r²SCAN+rVV10 gives Cs₂CaEuSb₂ (P4̄m2) a net magnetization of 0.00 Bohr magnetons per atom.